formula  space group  case  experiment  functional  result
tetragonal Sc5Sb4S  I4/mmm, No. 139  (100) surface, thickness t = 6.0 Å  -  DFT-PBEsol  surface energy 1.16 J/m2
NiBiSe  -  slab model of the (001) surface, ~9 Å thick, outermost Bi replaced by Sb  -  DFT-PBEsol  work function 4.57 eV
Si  C2/m  -  Si (diamond structure, Fd-3m): band gap = 1.1 eV (0 K)  DD-r²SCANH  theoretical widest gap near the Fermi level 0.783 eV; theoretical gap between filled and empty levels 0.783 eV
TiWPt2Si4  P4/mmm  -  -  r²SCAN+D3(BJ)  density of states within about 0.4 eV of the Fermi level 0.441 states/eV per atom